First-principles data

hexagonal La2O3 (space group P-3m1), interstitial O, charge -1, spin 1/2, about C2h symmetry, nucleus: La with 7 O at 2.27 to 2.80 Å, 4.89 Å from the atom with the most spin, mean of 4 alike by r2SCAN on HSE06 geometries (remark: this charge is never the stable one; the isotropic part lacks core polarization) => A_iso(¹³⁹La) 3.59 MHz, ¹³⁹La dipolar hyperfine term A_dip (A∥ = A_iso + 2A_dip) 0.84 MHz